First-principles data

| crystal | space group | case | functional | remark | result |
|---|---|---|---|---|---|
| wurtzite aluminum nitride | - | pair made of a Ca substitutional on Al and a Hf substitutional on Al, minimum-energy configuration at every charge state | HSE | not checked against measurements | lowest principal value of the defect elastic dipole, q = -1, Fermi energy at the valence-band maximum (expansion positive) 16.8 eV; P_2 (principal elastic dipole components ordered P_1 ≤ P_2 ≤ P_3, positive = expansive), q = -1, E_F = E_VBM 35.8 eV; maximum eigenvalue of the elastic dipole tensor P_ij for q = -1 and E_F = E_VBM (positive = expansive) 37.0 eV |
| α-Al2O3 | R-3c | Sc on Al's site, in its lowest form at each charge | HSEsol | the supercell may bias an open shell's anisotropy; not checked against measurements | lowest principal value of the defect elastic dipole, q = -1, Fermi energy at the valence-band maximum (expansion positive) 7.6 eV; P_2 (principal elastic dipole components ordered P_1 ≤ P_2 ≤ P_3, positive = expansive), q = -1, E_F = E_VBM 21.3 eV; maximum eigenvalue of the elastic dipole tensor P_ij for q = -1 and E_F = E_VBM (positive = expansive) 22.8 eV |
| o-hafnium dioxide | Pca2_1 | pair made of an Y substitutional on Hf and a missing O atom, minimum-energy configuration at every charge state | HSE | not checked against measurements | lowest principal value of the defect elastic dipole, q = +1, Fermi energy at the valence-band maximum (expansion positive) 3.7 eV; P_2 (principal elastic dipole components ordered P_1 ≤ P_2 ≤ P_3, positive = expansive), q = +1, E_F = E_VBM 7.0 eV; maximum eigenvalue of the elastic dipole tensor P_ij for q = +1 and E_F = E_VBM (positive = expansive) 10.7 eV |
| diamond cubic silicon | Fd-3m | pair made of a substitutional Se dopant and interstitial Ni, minimum-energy configuration at every charge state | HSE | - | lowest principal value of the defect elastic dipole, q = +2, Fermi energy at the valence-band maximum (expansion positive) 5.3 eV; P_2 (principal elastic dipole components ordered P_1 ≤ P_2 ≤ P_3, positive = expansive), q = +2, E_F = E_VBM 5.9 eV; maximum eigenvalue of the elastic dipole tensor P_ij for q = +2 and E_F = E_VBM (positive = expansive) 8.7 eV |
| bixbyite indium sesquioxide | - | pair made of a Ge substitutional on In and a Zn substitutional on In, minimum-energy configuration at every charge state | r²SCAN | not checked against measurements | P_min (q = 0), lowest principal value of the elastic dipole tensor P_ij (P > 0 for expansion) -18.4 eV; intermediate eigenvalue of the elastic dipole tensor in charge state 0 (positive for lattice expansion) -14.6 eV; elastic dipole tensor, max. principal value (q = 0, > 0 for expansion) -13.0 eV |
| m-zirconium oxide | - | pair made of a C substitutional on O and a Sc substitutional on Zr, minimum-energy configuration at every charge state | DD-r2SCAN | the supercell may bias an open shell's anisotropy; not checked against measurements | lowest principal value of the defect elastic dipole, q = +1, Fermi energy at the valence-band maximum (expansion positive) -0.5 eV; P_2 (principal elastic dipole components ordered P_1 ≤ P_2 ≤ P_3, positive = expansive), q = +1, E_F = E_VBM 2.4 eV; maximum eigenvalue of the elastic dipole tensor P_ij for q = +1 and E_F = E_VBM (positive = expansive) 8.0 eV |
| cubic yttrium(III) oxide | - | pair made of a F substitutional on O and a Zr substitutional on Y, minimum-energy configuration at every charge state | HSE | not checked against measurements | P_min (q = 0), lowest principal value of the elastic dipole tensor P_ij (P > 0 for expansion) -2.9 eV; intermediate eigenvalue of the elastic dipole tensor in charge state 0 (positive for lattice expansion) 1.3 eV; elastic dipole tensor, max. principal value (q = 0, > 0 for expansion) 3.8 eV |
| 3C-silicon carbide | F-43m | pair made of a C antisite on the Si site and a C antisite on the Si site, minimum-energy configuration at every charge state | r²SCAN | not checked against measurements | lowest principal value of the defect elastic dipole, q = +1, Fermi energy at the valence-band maximum (expansion positive) -28.1 eV; P_2 (principal elastic dipole components ordered P_1 ≤ P_2 ≤ P_3, positive = expansive), q = +1, E_F = E_VBM -27.2 eV; maximum eigenvalue of the elastic dipole tensor P_ij for q = +1 and E_F = E_VBM (positive = expansive) -10.2 eV |
| rutile stannic oxide | - | pair made of a Zn substitutional on Sn and a missing O atom, minimum-energy configuration at every charge state | r²SCAN | not checked against measurements | lowest principal value of the defect elastic dipole, q = +2, Fermi energy at the valence-band maximum (expansion positive) -7.9 eV; P_2 (principal elastic dipole components ordered P_1 ≤ P_2 ≤ P_3, positive = expansive), q = +2, E_F = E_VBM 9.2 eV; maximum eigenvalue of the elastic dipole tensor P_ij for q = +2 and E_F = E_VBM (positive = expansive) 9.9 eV |
| monoclinic gallia | - | pair made of a Hf substitutional on Ga and a N substitutional on O, minimum-energy configuration at every charge state | r²SCAN | the pair may not be bound; not checked against measurements | lowest principal value of the defect elastic dipole, q = +2, Fermi energy at the valence-band maximum (expansion positive) -0.3 eV; P_2 (principal elastic dipole components ordered P_1 ≤ P_2 ≤ P_3, positive = expansive), q = +2, E_F = E_VBM 15.7 eV; maximum eigenvalue of the elastic dipole tensor P_ij for q = +2 and E_F = E_VBM (positive = expansive) 16.9 eV |
| zinc-blende gallium(III) arsenide | F-43m | pair made of a Ga antisite on the As site and a Te substitutional on As, minimum-energy configuration at every charge state | HSE | - | lowest principal value of the defect elastic dipole, q = -1, Fermi energy at the valence-band maximum (expansion positive) 7.9 eV; P_2 (principal elastic dipole components ordered P_1 ≤ P_2 ≤ P_3, positive = expansive), q = -1, E_F = E_VBM 8.3 eV; maximum eigenvalue of the elastic dipole tensor P_ij for q = -1 and E_F = E_VBM (positive = expansive) 8.4 eV |
| diamond-cubic Ge | Fd-3m | vacancy of Ge next to interstitial F, in its lowest form at each charge | r²SCAN | - | lowest principal value of the defect elastic dipole, q = +1, Fermi energy at the valence-band maximum (expansion positive) -6.8 eV; P_2 (principal elastic dipole components ordered P_1 ≤ P_2 ≤ P_3, positive = expansive), q = +1, E_F = E_VBM -2.2 eV; maximum eigenvalue of the elastic dipole tensor P_ij for q = +1 and E_F = E_VBM (positive = expansive) 7.5 eV |
| zinc-blende indium(III) phosphide | - | pair made of a Mg substitutional on In and a missing P atom, minimum-energy configuration at every charge state | r²SCAN | - | P_min (q = 0), lowest principal value of the elastic dipole tensor P_ij (P > 0 for expansion) -9.8 eV; intermediate eigenvalue of the elastic dipole tensor in charge state 0 (positive for lattice expansion) -4.0 eV; elastic dipole tensor, max. principal value (q = 0, > 0 for expansion) -2.9 eV |
| alpha-quartz SiO2 | P3221 | Al on Si's site next to Mg on Si's site, in its lowest form at each charge | HSE | depends on the cell's size; not checked against measurements | lowest principal value of the defect elastic dipole, q = -1, Fermi energy at the valence-band maximum (expansion positive) -7.8 eV; P_2 (principal elastic dipole components ordered P_1 ≤ P_2 ≤ P_3, positive = expansive), q = -1, E_F = E_VBM 10.8 eV; maximum eigenvalue of the elastic dipole tensor P_ij for q = -1 and E_F = E_VBM (positive = expansive) 17.3 eV |
| wurtzite gallium(III) nitride | - | pair made of an In substitutional on Ga and a missing N atom, minimum-energy configuration at every charge state | DD-r2SCAN | not checked against measurements | lowest principal value of the defect elastic dipole, q = +2, Fermi energy at the valence-band maximum (expansion positive) 9.6 eV; P_2 (principal elastic dipole components ordered P_1 ≤ P_2 ≤ P_3, positive = expansive), q = +2, E_F = E_VBM 13.9 eV; maximum eigenvalue of the elastic dipole tensor P_ij for q = +2 and E_F = E_VBM (positive = expansive) 17.0 eV |
| cubic diamond (carbon) | - | pair made of a substitutional B dopant and a substitutional O dopant, minimum-energy configuration at every charge state | r²SCAN | the spin is unsure | lowest principal value of the defect elastic dipole, q = -1, Fermi energy at the valence-band maximum (expansion positive) 1.0 eV; P_2 (principal elastic dipole components ordered P_1 ≤ P_2 ≤ P_3, positive = expansive), q = -1, E_F = E_VBM 22.8 eV; maximum eigenvalue of the elastic dipole tensor P_ij for q = -1 and E_F = E_VBM (positive = expansive) 23.4 eV |
| HZO | Pc | pair made of a La substitutional on Hf and a Ti substitutional on Hf, alloy with ordered site occupancies, energetically preferred defect structure taken separately for each charge | r²SCAN | the pair may not be bound; the supercell may bias an open shell's anisotropy; not checked against measurements | lowest principal value of the defect elastic dipole, q = -3, Fermi energy at the valence-band maximum (expansion positive) 14.3 eV; P_2 (principal elastic dipole components ordered P_1 ≤ P_2 ≤ P_3, positive = expansive), q = -3, E_F = E_VBM 23.8 eV; maximum eigenvalue of the elastic dipole tensor P_ij for q = -3 and E_F = E_VBM (positive = expansive) 35.7 eV |
| hexagonal germanium oxide | - | pair made of a N substitutional on O and interstitial H, minimum-energy configuration at every charge state | r²SCAN | not checked against measurements | P_min (q = 0), lowest principal value of the elastic dipole tensor P_ij (P > 0 for expansion) -0.4 eV; intermediate eigenvalue of the elastic dipole tensor in charge state 0 (positive for lattice expansion) 0.7 eV; elastic dipole tensor, max. principal value (q = 0, > 0 for expansion) 2.9 eV |
| sphalerite zinc(II) selenide | - | pair made of a N substitutional on Se and a missing Se atom, minimum-energy configuration at every charge state | DD-r2SCAN | not checked against measurements | lowest principal value of the defect elastic dipole, q = -1, Fermi energy at the valence-band maximum (expansion positive) -25.4 eV; P_2 (principal elastic dipole components ordered P_1 ≤ P_2 ≤ P_3, positive = expansive), q = -1, E_F = E_VBM -25.0 eV; maximum eigenvalue of the elastic dipole tensor P_ij for q = -1 and E_F = E_VBM (positive = expansive) -15.4 eV |
| wurtzite beryllia | - | pair made of a Li substitutional on Be and a Li substitutional on Be, minimum-energy configuration at every charge state | r²SCAN | not checked against measurements | P_min (q = 0), lowest principal value of the elastic dipole tensor P_ij (P > 0 for expansion) 4.4 eV; intermediate eigenvalue of the elastic dipole tensor in charge state 0 (positive for lattice expansion) 20.0 eV; elastic dipole tensor, max. principal value (q = 0, > 0 for expansion) 23.2 eV |